Calculated properties

Calculations on rhombohedral Co5Te6 (No. 148) with LDA yield a calculated Eg of 0.00 eV.

With HISS, we obtain for the (010) monoclinic ordered Mg0.5Zn0.5Se0.75Te0.25 surface (No. 8) (6.3 Å thick) a calculated Eg of 3.52 eV.

Calculations on the (110) tetragonal RuNiCuAl2 surface (No. 107) (4.2 Å thick) with HISS yield a calculated Eg of 0.00 eV.

With SOGGA, we obtain for hexagonal Nb2NiAl3 (No. 194) a calculated Eg of 0.00 eV.

With HSE06, we obtain for monoclinic ordered Ba4AuPTe0.5Se0.5S (No. 6) a calculated Eg of 0.98 eV.

Calculations on the (10-10) surface of CaLa2ZrO6 (R-3) (6.9 Å film) with HSE06 yield a calculated Eg of 4.33 eV.

With HISS, we obtain for a (001)-cut slab of NiBiSe (thickness ~9 Å, In replacing the outermost Bi atoms) a calculated Eg of 0.00 eV.

Calculations on Co4PdNi (P3m1) with HSE06 yield a calculated Eg of 0.00 eV.

With PBEsol, we obtain for the (100) tetragonal NaLiSeO4 surface (No. 82) (10.5 Å thick) a calculated Eg of 3.82 eV.

With HSE06, we obtain for Pd2TeSeO6 (Cm) a calculated Eg of 2.55 eV.

Calculations on a (100) film of MnPd2Ga (about 8 Å thick ({110} on the underlying tetragonal axes), with In for the outermost Ga) with r2SCAN yield a calculated Eg of 0.00 eV.

With r2SCAN+D3(BJ), we obtain for cubic ordered K0.5Rb0.5CdF3 (No. 225) a calculated Eg of 3.82 eV.

Calculations on CuSiAsS (R3m) with PBEsol (remark: doubtful: the gap is so narrow that the bands may be crossed or inverted) yield a calculated Eg of 0.11 eV.

With PBEsol, we obtain for the (11-20) surface of Pt7Ni2 (P-31m) (4.7 Å film) a calculated Eg of 0.00 eV.

Calculations on orthorhombic Ti3Ru (No. 71) with r2SCAN yield a calculated Eg of 0.00 eV.

With MVS, we obtain for the (001) surface of ZrIn2 (I41/amd) (13.6 Å film) a calculated Eg of 0.00 eV.